{"compound": "KCuRhBr6", "space_group": "C2, no. 5", "method": "r2SCAN+rVV10", "electron effective mass mn* (density of states) [m_0]": 6.3, "effective density of states for electrons at room temperature [cm^-3]": 4e+20, "energy offset of the next same-spin conduction band [eV]": 1.24, "energy separation to the opposite-spin conduction band minimum [eV]": 1.25, "effective hole mass [m_0]": 7.1, "density-of-states mass md* for holes [m_0]": 4.8}
{"compound": "Ac2UAs2N2", "space_group": "C2/m, no. 12", "method": "r2SCAN meta-GGA", "electron effective mass mn* (density of states) [m_0]": 1.6, "effective density of states for electrons at room temperature [cm^-3]": 5e+19, "energy offset of the second conduction band from the first [eV]": 0.27, "effective hole mass [m_0]": 1.8, "density-of-states mass md* for holes [m_0]": 4.9, "valence band effective density of states Nv at room temperature [cm^-3]": 2.7e+20}